Computed values

With LDA, we obtain for the (110) surface of GeSe2 (space group I-42d) (15.0 Å film) an ionization energy of 6.31 eV.
With HSE06, we obtain for a slab cut parallel to the (11$\bar{2}$0) plane of magnesium telluride (about 9 Å thick, with Se for the outermost Te) an ionization energy of 6.66 eV.
Calculations on CdHgSSe(11$\bar{2}$0) surface (space group #156) (6.3 Å film) with revPBE yield an ionization energy of 5.61 eV.
With r²SCAN, we obtain for thallium indium disulfide-II(11$\bar{2}$0) surface (7.7 Å film) an ionization energy of 5.72 eV.